DFT results

Q: What does HSEsol give for a MgMnP(100) slab (P4/nmm) (5.6 Å thick)?
A: The work function is 4.20 eV.

Q: What does mTASK give for the (101) surface of ZrTa2Al4 (I4/mmm) (12.6 Å film)?
A: The work function is 4.24 eV.

Task: estimate the GAM result for a thin film exposing the (010) face of NiPdSn (approximately 9 Å thick, indexed in the ordered unit cell, with Au on the outermost Pd sites).
Answer: work function 4.37 eV

Q: What does r²SCAN give for a thin film exposing the (10-10) face of NiRu2Sc3Sn3 (with a thickness of about 13 Å, orientation given in the ordered crystal's own axes)?
A: The work function is 3.95 eV.

Q: What does r2SCAN+SOC give for an AlLa2Si(010) slab (Amm2) (6.7 Å thick)?
A: The work function is 3.22 eV.

Q: What does TM give for a V-phase AlSc2Si2(100) slab (9.8 Å thick)?
A: The work function is 3.53 eV.

Q: What does HSE06 give for an AuInNi2(10-10) slab (P6mm) (10.2 Å thick)?
A: The work function is 4.32 eV.

Q: What does r2SCAN+SOC give for a Mo5TiV6(010) slab (Cmmm) (6.5 Å thick)?
A: The work function is 4.80 eV.

Q: What does HSE06 give for a thin film exposing the (0001) face of Al2Ge2Yb (thickness ≈ 14 Å, Cd substituted for the outermost Al)?
A: The work function is 4.23 eV.

Q: What does TM give for an ordered Hf0.5Ti1.5CAs(11-20) slab (P3m1) (8.0 Å thick)?
A: The work function is 4.19 eV.

Q: What does PBEsol give for the (100) surface of HfRh2Al5 (I4/mmm) (6.1 Å film)?
A: The work function is 4.55 eV.

Q: What does HSE06 give for an Ag3CaSr2(10-10) slab (P-3m1) (9.3 Å thick)?
A: The work function is 2.73 eV.

Task: estimate the PBEsol result for an Al2PtYZn(100) slab (I4mm) (6.1 Å thick).
Answer: work function 4.11 eV

Task: estimate the BLYP result for a BaGePd2(11-20) slab (P63/mmc) (6.6 Å thick).
Answer: work function 2.32 eV

Task: estimate the N12 result for a thin film exposing the (010) face of Ni2SbSn (with a thickness of about 10 Å, orientation given in the ordered crystal's own axes).
Answer: work function 4.09 eV

Task: estimate the r²SCAN result for an Ag3Ca2Mg(10-10) slab (P-3m1) (8.7 Å thick).
Answer: work function 3.21 eV

Task: estimate the HSE06 result for the (100) surface of LaPt2Zn4 (P42/mnm) (11.3 Å film).
Answer: work function 3.98 eV

Task: estimate the HSE06 result for a CaSe6Sn4(100) slab (Cmm2) (8.7 Å thick).
Answer: work function 4.92 eV

Task: estimate the r²SCAN result for a silicon carbide(010) slab (Amm2) (15.7 Å thick).
Answer: work function 4.34 eV
In experiments on SiC (hexagonal, P63mc), the work function is 4.4 eV (300 K).

Q: What does PBEsol give for a CaFeSn3(100) slab (I4mm) (7.1 Å thick) (remark: doubtful: the cells may differ in a second way, such as a distortion that only some of them made, so their differences needn't come from the stated change)?
A: The work function is 4.10 eV.

Q: What does PBEsol give for the (110) surface of BaCd2 (Imma) (6.6 Å film)?
A: The work function is 2.93 eV.

Q: What does r²SCAN give for a CrIrNi(010) slab (P21/m) (8.3 Å thick)?
A: The work function is 5.24 eV.

Q: What does PBEsol give for a thin film exposing the (100) face of dicobalt germanide (thickness ≈ 7 Å, Ni substituted for the outermost Co)?
A: The work function is 4.72 eV.

Q: What does r²SCAN give for a BaGe2PdSi(100) slab (I4mm) (4.5 Å thick)?
A: The work function is 3.53 eV.